Simulation summary

At the revTPSS level, monoclinic ordered Sn0.5Ge0.5Se2 (C2/m, No. 12) (cell parameters taken from SnPtSe4) shows a density of states within about 0.2 eV of the Fermi level of 0.290 states/eV per atom.
According to r²SCAN, cubic TiVO3 (Pm-3m, No. 221) (remark: not the ground state; doubtful) has a volume of 10.5 Å³/atom.
At the PET-MAD-S 1.6 (machine-learned potential) level, tetragonal CuAl2AsSe2 (I-4m2, No. 119) shows an elastic constant C44 of 42.35 GPa, a Poisson's ratio (Hill average) of 0.292, a longitudinal speed of sound in a polycrystal of 4.994 km/s, a transverse speed of sound in a polycrystal of 2.705 km/s and an elastic Debye temperature of 320.5 K.
At the r²SCAN level, monoclinic Pb4Zn2Se3Te3 (C2/m, No. 12) shows a volume of 29.9 Å³/atom.
According to PET-OMat-S (machine-learned potential), trigonal Y2Co4In3 (P-3m1, No. 164) (remark: without LO-TO splitting) has a highest zone-center phonon frequency of 203 cm-1.
At the r²SCAN level, hexagonal Ti3Al (P63/mmc, No. 194) (ε_biax = -2.4% in the (10-10) plane) shows a lattice constant c of 4.519 Å, a density of 4.402 g/cm³, a mean distance to the nearest neighbour of 2.773 Å, a shortest distance from Al to its first shell of neighbours of 2.765 Å, a longest distance from Al to its first shell of neighbours of 2.918 Å and a strain normal to the (10-10) plane of 2.041 %. In experiments on unstrained Ti3Al (DO19, P63/mmc), a = 5.77, c = 4.64 Å. In experiments on unstrained Ti3Al (P63/mmc), the density is 4.2 g/cm³.
At the PET-OMat-S (machine-learned potential) level, tetragonal Pt3Pd5 (I-4m2, No. 119) shows a shear modulus (Hill average) of 44.54 GPa, a Young's modulus (Hill average) of 124.1 GPa, an elastic constant C11 of 223.7 GPa, an elastic constant C12 of 174.5 GPa, an elastic constant C13 of 179.3 GPa and an elastic constant C33 of 224.2 GPa.
According to LDA, tetragonal Tl2ZnF4 (I4/mmm, No. 139) (ε_biax = -1% in the (001) plane) has a calculated band gap of 3.46 eV.